DFT results

In9Sn2Bi (P4/mmm) was studied in DFT (PBEsol), where its electronic DOS in a window of about ±0.4 eV centered on the Fermi energy equals 0.504 states/eV per atom.

Neutral W on the Y site (W_{Y}) in yttrium tungsten oxide YWO4 (Cmmm, no. 65) (calculated in a cell of 24 atoms) was studied in hybrid DFT (HSE06), where its electronic DOS in a window of about ±0.4 eV centered on the Fermi energy equals 0.257 states/eV per atom.

the hafnium titanium copper germanide HfTiCu2Ge4 (P4mm, no. 99) was studied in hybrid DFT (HSE06), where its electronic DOS in a window of about ±0.4 eV centered on the Fermi energy equals 0.336 states/eV per atom.

Zr incorporated on the Nb sublattice (Zr_{Nb}) in intermetallic Nb4Mo5 (I4/mmm, no. 139) (site fraction 1/12) was studied in DFT (PBEsol), where its electronic DOS in a window of about ±0.4 eV centered on the Fermi energy equals 0.622 states/eV per atom.

Within AM05, intermetallic Zr5Fe2Pd (I4/mcm, no. 140) is found to have an electronic DOS in a window of about ±0.4 eV centered on the Fermi energy of 1.000 states/eV per atom.

Within MS-PBEl, W4Te3S5 (Pm, no. 6) is found to have an electronic DOS in a window of about ±0.4 eV centered on the Fermi energy of 0.244 states/eV per atom.

Ge incorporated on the Si sublattice (Ge_{Si}) in yttrium copper silicide YCuSi (Pmmm, no. 47) (site fraction 1/8) was studied in r2SCAN+D3(BJ), where its electronic DOS in a window of about ±0.4 eV centered on the Fermi energy equals 0.438 states/eV per atom.

Mn4ZnN3 (P63/mmc) was studied in DFT (PBEsol), where its electronic DOS in a window of about ±0.4 eV centered on the Fermi energy equals 0.608 states/eV per atom, its spin polarisation near the Fermi level equals -20.53 % and its largest local magnetic moment (spin contribution) equals 2.251 Bohr magnetons.

Within DFT (PBEsol), neutral Ga on the Mg site (Ga_{Mg}) (site 2 of 3) in magnesium copper gallium oxide Mg6CuGaO8 (P4/mmm, no. 123) (calculated in a cell of 32 atoms) is found to have an electronic DOS in a window of about ±0.4 eV centered on the Fermi energy of 0.079 states/eV per atom.

Within DFT-LDA, a neutral Te vacancy (V_{Te}) (next to 4 Bi and 2 In) in indium bismuth telluride InBi3Te4 (I4/mmm, no. 139) (calculated in a cell of 40 atoms) (remark: doubtful) is found to have an electronic DOS in a window of about ±0.4 eV centered on the Fermi energy of 0.431 states/eV per atom.

Within DFT (r2SCAN), a neutral Ti vacancy (V_{Ti}) in intermetallic TiSn2 (Fddd, no. 70) (calculated in a cell of 36 atoms) is found to have an electronic DOS in a window of about ±0.4 eV centered on the Fermi energy of 0.670 states/eV per atom.

C incorporated on the N sublattice (C_{N}) (site 3 of 4) in hafnium titanium nitride Hf6TiN7 (I4/mmm, no. 139) (with 7.14% carbon) was studied in r2SCAN+SOC, where its electronic DOS in a window of about ±0.4 eV centered on the Fermi energy equals 0.318 states/eV per atom.

A neutral W vacancy (V_{W}) (next to 3 Ta and 5 W) in intermetallic TaW4Mo (P-3m1, no. 164) (calculated in a cell of 36 atoms) was studied in hybrid DFT (HSE06), where its electronic DOS in a window of about ±0.4 eV centered on the Fermi energy equals 0.376 states/eV per atom.

Within GFN1-xTB (tight binding), Al incorporated on the C sublattice (Al_{C}) (site 1 of 2) in Si6C (R3m, no. 160) (site fraction 1/8) is found to have an electronic DOS in a window of about ±0.4 eV centered on the Fermi energy of 0.194 states/eV per atom.

Within OFR2, Sr9In3O2 (P-3m1) is found to have an electronic DOS in a window of about ±0.4 eV centered on the Fermi energy of 0.802 states/eV per atom.

Within DFT (r2SCAN), a neutral H interstitial in LaCu3Ga4 (P4/mmm) (32-atom cell) is found to have an electronic DOS in a window of about ±0.4 eV centered on the Fermi energy of 0.398 states/eV per atom.